| Crystal | Symmetry | Functional | Remark | E_mix (ref. Ni2GeSi and Ir2GeSi, both Pmm2) [meV/atom] |
|---|---|---|---|---|
| Ni3IrGe2Si2 | I4mm | PBE | doubtful: the cell and its end members may not have kept one structure | -31.60 |